Simulation summary

Sc2InAlN4 [P2/m] / DFT-LDA / bulk modulus 226 GPa
LiRhIn2 [Fm-3m] / vdW-DF-cx / bulk modulus 94 GPa
Hf3TiSe8 [Pmm2] / DFT (PBE) / bulk modulus 13 GPa
β-germanium telluride / DFT (r2SCAN) / bulk modulus 52 GPa; vs experiment: GeTe (R3m): bulk modulus = 49.9 GPa
Ba3TaSn2O9 [P4/mmm] / SevenNet-0 (machine-learned potential) / bulk modulus 113 GPa
ScMg3 [Pm-3m] / AM05 / bulk modulus 45 GPa
RhPtNi3Al10 [Pm] / MACE-MPA-0 (machine-learned potential) / bulk modulus 125 GPa
HfSSe [R3m] / rev-vdW-DF2 / bulk modulus 39 GPa
Al4P3N [P-43m] / SevenNet-l3i5 (machine-learned potential) / bulk modulus 105 GPa
Co3NiGeSi3 [R3] / PET-OMat-S (machine-learned potential) / bulk modulus 190 GPa
W5Mo3 [R32] / PET-OMat-S (machine-learned potential) / bulk modulus 261 GPa
In2Ga3P5 [R3m] / PET-MAD-S 1.6 (machine-learned potential) / bulk modulus 72 GPa
Sr2RuSnO6 [P4/mmm] / SevenNet-l3i5 (machine-learned potential) / bulk modulus 153 GPa
HfZrW2Cr2 [Imm2] / SevenNet-0 (machine-learned potential) / bulk modulus 198 GPa
Al2PAs [Pmn2_1] / GFN1-xTB (tight binding) / bulk modulus 69 GPa
face-centered cubic zirconium / DFT (PBE) / bulk modulus 91 GPa; vs experiment: Zr (P63/mmc): bulk modulus = 89 GPa
HgZnSe2 [P3m1] / DFT (PBEsol) / bulk modulus 56 GPa
OsCoNiSi6 [P3m1] / MACE-MPA-0 (machine-learned potential) / bulk modulus 171 GPa
NbCrCN [P3m1] / MACE-MPA-0 (machine-learned potential) / bulk modulus 249 GPa
HfZn [Pm-3m] / DFT (PBEsol) / bulk modulus 128 GPa
Fe6PtNi [P-6m2] / MACE-MPA-0 (machine-learned potential) / bulk modulus 140 GPa
TiN (titanium nitride) / WC / bulk modulus 301 GPa; vs experiment: bulk modulus = 292 GPa
ScSi2TaO8 [I-4m2] / DFT (PBEsol) / bulk modulus 232 GPa
zinc-blende SiGe / DFT (PBEsol) / bulk modulus 81 GPa